DFT results

ωB97X-D3(BJ) gives gaseous AlF3(C2H4)⁻ (doublet, rearranged, anion of: (ethylene)trifluoroaluminium) a shortest Al–F distance of 1.707 Å and a shortest Al–C distance of 2.017 Å.